[PBEsol on HSE06 geometries] α-quartz silica in #154, Hf on the Si site neighboring a native O interstitial (Hf_Si–Oᵢ), charge +2, spin 1, about C1 symmetry, nucleus: O with 2 Si at 1.61 to 1.62 Å, 2.57 Å from the atom with the most spin: ¹⁷O isotropic hyperfine coupling constant = -2.42 MHz, ¹⁷O dipolar hyperfine coupling T (A∥ = a_iso + 2T) = -2.26 MHz, e²qQ/h for ¹⁷O = -4.98 MHz, spin density integrated over the atom's Voronoi cell = 0.025 electrons
[RPBE//rev-vdW-DF2] reaction TiCpCl3* → TiCpCl2* + Cl* on Al-terminated Al3Ti(110) precovered with 7.1 CH3 per nm², cell cross-section 1.4 nm^2 (remark: the layer has a lower arrangement that the search missed; the saddle has no imaginary mode on a rigid slab; the program warned about an electronic state; the search may have missed a lower arrangement of the layer; the layer is metastable; it binds differently on the clean surface): difference in gas-referenced transition-state energy between the covered and clean surfaces (covered − clean) = 1.28 eV
[optB88-vdW//rev-vdW-DF2] Al(CH₃)₂ adsorbed on the Al/Ni-terminated (110) surface of NiAl at an acetylacetonate precoverage of 2.4 nm⁻², 1.64 nm² cell, acac: acetylacetonate (remark: the same calculation in rev-vdW-DF2 missed its lab check on clean surfaces): formation energy relative to Al(s), CH₄(g) and H₂(g) = -0.21 eV
[HSE06 ΔSCF on r²SCAN geometries] amorphous multicomponent oxide with In, Ga and Zn cations in a mole ratio of 10:1:1, In atom (with a share of the trapped electrons; neighbours O at 2.16, 2.19, 2.22 and 2.28 Å; nearest metal In at 2.95 Å; 2.94 Å from the defect) at interstitial H (charge -1; as a hydroxyl; nearest metals In at 2.4 Å, In at 2.5 Å, In at 2.7 Å, In at 2.9 Å and Ga at 3.2 Å) (remark: not checked against measurements; a learned potential made the glass; it may ionize in a larger cell; metals trap two of the electrons, and in HSE06 such forms are almost never as stable as charge +1; includes a lasting rearrangement of the glass; without the cell's charged background, about 0.2 eV higher per unit of positive charge): E_B(In 3d) − ⟨E_B(In 3d, defect-free film)⟩ = -0.51 eV
[r²SCAN ΔSCF on r²SCAN+rVV10 geometries] bare m-ZrO₂(-111) surface, F atom (bonded to 2 Zr of the surface) of the adsorbed product of the step WF5* → WF4* + F* (earlier: WF6 dissociates at its bond to F), θ = 0.75 nm⁻² (remark: not checked against measurements; the product may have lower forms): F 1s binding energy shift relative to F bonded to W in gas-phase WF₆ = -3.34 eV, ΔBE_initial(F 1s) vs. F bonded to W in WF₆(g) = -1.98 eV, final-state component ΔE_final of the F 1s shift from F bonded to W in WF₆ gas = -1.36 eV
[hybrid DFT (HSE06)] magnesium aluminate spinel, P interstitial (Pᵢ) (remark: a lower state may be missing; the host's gap may be too narrow; this method missed its lab check): (0/−1) level relative to the valence band maximum = 5.04 eV, (0/−1) level's depth below the conduction band minimum = 2.14 eV
[RPBE on r²SCAN+rVV10 geometries] MFM capacitor at V = 0 (film: Pca21 Hf₀.₅Zr₀.₅O₂ (001), both electrodes: Ni (110)), 8-cation-layer film, cation-ordered, fcc Ni electrodes strained to the film's lattice, monodomain, sharp interfaces, polarization referenced to the cubic fluorite phase (remark: the same calculation in HSE06 missed its lab check): depth of the valence-band maximum below the electrode Fermi level (P toward the interface) = 1.70 eV
[r²SCAN ΔSCF on r²SCAN+rVV10 geometries] AlN(0001) with 3/4 ML of F (1 ML = one per top-layer Al atom), C atom (in C2H5; bonded to 2 H and C, and to Al of the surface) of reacted ZnEt2 (split into C2H5Zn (on F) and C2H5 (on Al)), θ = 1.00 nm⁻² (remark: its lab check passed, but had no case like this; the slab has an unscreened polarization field; the slab's own field lowers the top's lines by roughly 0.55 eV against the substrate's; other products may be lower): E_B(C 1s) (adsorbate-free surface E_vac = 0, calibrated to one experimental line) = 288.92 eV
[DFT (r2SCAN)] C diffusion along the coincidence interface of Cu(111) with Ru(0001), matched at 13:12 surface cells, rotated by 16.1°, Ru strained by -2.7% and -2.7% (remark: this method missed its lab check; an idealized interface; metastable, as the host can rebuild around the defect): total activation energy for diffusion along [-101] = 1.08 eV, total activation energy for diffusion along [1-21] = 1.08 eV, activation energy in the easiest direction minus the bulk value = -0.08 eV, lowest grain-boundary diffusion activation energy relative to bulk, including the segregation energy = -2.08 eV
[r²SCAN+rVV10//rev-vdW-DF2] the reaction AlH(CH3)2* → AlH(CH3)* + CH3* on Al-terminated Al3Ta(110) precovered with 8.6 CH3 per nm², 1.4 nm² cell (remark: the same calculation in rev-vdW-DF2 missed its lab check on clean surfaces' barriers; an adsorbed state may be short-lived; the layer has a lower arrangement that the search missed; the surface itself rearranges; the layer rearranges into a higher form than its reference, and a lower one may exist; only an estimate, as no saddle converged; a reactant or product has no intact minimum): forward activation barrier from the adsorbed reactant = 0.44 eV
[collision-limit rate theory on r²SCAN-D4//ωB97X-D3(BJ)] protonolysis reaction In(CH₃O)Cl₂(g) + CH₃OH(g) → In(CH₃O)₂Cl(g) + HCl(g) (remark: the same calculation in ωB97M-V missed its lab check on rates; no saddle was found, and the real rate may be far lower): base-10 logarithm of an upper limit to the limiting high-pressure rate constant k_∞ in cm³ molecule⁻¹ s⁻¹ at 100 °C = -21.7, base-10 logarithm of an upper limit to the limiting high-pressure rate constant k_∞ in cm³ molecule⁻¹ s⁻¹ at 200 °C = -19.3, base-10 logarithm of an upper limit to the limiting high-pressure rate constant k_∞ in cm³ molecule⁻¹ s⁻¹ at 300 °C = -17.7, base-10 logarithm of an upper limit to the limiting high-pressure rate constant k_∞ in cm³ molecule⁻¹ s⁻¹ at 400 °C = -16.6
[rev-vdW-DF2] Al(acac)I2 adsorbed on Al/Cu-terminated η2-CuAl(001) (axes b < c < a), acac: acetylacetonate (remark: some starts fell apart, so it may be short-lived): d_min(O–Al), adsorbate O to surface Al = 1.90 Å, d_min(C–Al), adsorbate C to surface Al = 2.14 Å, d_min(I–Al), adsorbate I to surface Al = 2.88 Å, maximum C-C bond length within the adsorbate = 1.52 Å, intra-adsorbate Al–O bond length = 1.82 Å, longest C-O bond length in the adsorbate = 1.52 Å